compound	symmetry	theory	energy of formation [eV per atom]
InSbTe<sub>3</sub>	Cc, no. 9	MACE-MPA-0 (machine-learned potential)	-0.2
Na3MgYSe4	P-43m	PET-OMat-S (machine-learned potential)	-1.1